AuZn3 (0001) (P6_3/mmc)
functional: BEEF-vdW, on RPBE's structures
remark: relaxed again to a volume 8% larger than its try's
BEEF-vdW-computed energy of adsorption for OH: -0.39 eV
Cl adsorption energy (BEEF-vdW): -0.93 eV
BEEF-vdW adsorption energy difference E_ads(Cl) − E_ads(OH): -0.54 eV

MoSi2-type Hf2Cu (001)
functional: BEEF-vdW, on RPBE's structures
BEEF-vdW-computed energy of adsorption for OH: -1.53 eV
Cl adsorption energy (BEEF-vdW): -2.07 eV
BEEF-vdW adsorption energy difference E_ads(Cl) − E_ads(OH): -0.54 eV

Nd2Au2Zn15 (0001) (R-3m)
functional: BEEF-vdW, on RPBE's structures
BEEF-vdW-computed energy of adsorption for OH: -1.02 eV
Cl adsorption energy (BEEF-vdW): -1.74 eV
BEEF-vdW adsorption energy difference E_ads(Cl) − E_ads(OH): -0.72 eV

NiCuSb2 (10-10) (P-3m1)
functional: BEEF-vdW, on RPBE's structures
BEEF-vdW-computed energy of adsorption for OH: 0.38 eV
Cl adsorption energy (BEEF-vdW): -0.40 eV
BEEF-vdW adsorption energy difference E_ads(Cl) − E_ads(OH): -0.78 eV

Ti2Ni3Cu3 (R32), (10-10) surface
functional: BEEF-vdW, on RPBE's structures
BEEF-vdW-computed energy of adsorption for OH: -1.86 eV
Cl adsorption energy (BEEF-vdW): -2.37 eV
BEEF-vdW adsorption energy difference E_ads(Cl) − E_ads(OH): -0.51 eV

NiCu3 (111) (Pm-3m)
functional: BEEF-vdW, on RPBE's structures
remark: relaxed again to a volume 8% larger than its try's
BEEF-vdW-computed energy of adsorption for OH: 0.01 eV
Cl adsorption energy (BEEF-vdW): -1.11 eV
BEEF-vdW adsorption energy difference E_ads(Cl) − E_ads(OH): -1.12 eV

BaYMg17 (R3m), (10-11) surface
functional: BEEF-vdW, on RPBE's structures
BEEF-vdW-computed energy of adsorption for OH: -1.94 eV
Cl adsorption energy (BEEF-vdW): -2.45 eV
BEEF-vdW adsorption energy difference E_ads(Cl) − E_ads(OH): -0.50 eV

B2 AuZn (110)
functional: BEEF-vdW, on RPBE's structures
BEEF-vdW-computed energy of adsorption for OH: -0.04 eV
Cl adsorption energy (BEEF-vdW): -0.72 eV
BEEF-vdW adsorption energy difference E_ads(Cl) − E_ads(OH): -0.68 eV

DyMg5Sb4 (0001) (P-3m1)
functional: BEEF-vdW, on RPBE's structures
BEEF-vdW-computed energy of adsorption for OH: -2.04 eV
Cl adsorption energy (BEEF-vdW): -2.52 eV
BEEF-vdW adsorption energy difference E_ads(Cl) − E_ads(OH): -0.48 eV